According to r²SCAN+rVV10 shifted to the HSE06 gap, InSn4As5 (R3m) has a static refractive index n(0) of 3.42, an electronic dielectric constant of 11.7, an index of refraction at 589 nm of 3.73, a long-wavelength birefringence of 0.144, a 589 nm birefringence of 0.415 and an E_onset (direct absorption, α = 1/μm) of 1.08 eV.
At the r²SCAN+rVV10 level, monoclinic CsLiCl2 (C2/c, monoclinic) shows an energy separation between the two highest valence bands of 0.00 eV.
According to r2SCAN, Sr2AgPtO6 (P21/c) has a local magnetic moment on Ag of 0.51 Bohr magnetons and a local magnetic moment on Pt of 0.55 Bohr magnetons.
At the r2SCAN level, TiNiIn (P-62m) shows a calculated energy band gap of 0.00 eV.
At the r2SCAN level, monoclinic CaHf5N6 (C2/m, monoclinic) shows a visible light transmittance of a 10 nm film of 75 %, a spectral width of the hyperbolic regime of 0.00 eV and a mean interband ε″ (800–2500 nm) of 26.
At the r2SCAN level, Na3MnRh2S6 (C2/m) shows a CBM effective mass of 6.70 m_0.
At the r2SCAN level, Mn2Ni9Ge (P4/mmm) shows a spectral width of the hyperbolic regime of 0.00 eV and a mean interband ε″ (800–2500 nm) of 36.
At the r2SCAN level, CoSn-type RhPb shows a ⟨V_Bader⟩(Rh) of 18.0 Å3 and a ⟨V_Bader⟩(Pb) of 23.9 Å3.